Calculations on tetragonal KMn$_{4}$As$_{3}$ [P4/mmm] with r2SCAN+rVV10 yield a net magnetic moment of 2.50 μB/atom.

With r2SCAN+rVV10, we obtain for Cu2ZnSnO4 [P21] a net magnetic moment of 0.00 μB/atom.

With r2SCAN+rVV10, we obtain for monoclinic Ir$_{2}$VO$_{7}$ [Cc] a net magnetic moment of 0.00 μB/atom.

With r2SCAN+rVV10, we obtain for monoclinic La$_{2}$(Te$_{2}$O$_{4}$)(SO$_{4}$)$_{2}$ [P2$_{1}$/c] a net magnetic moment of 0.00 μB/atom.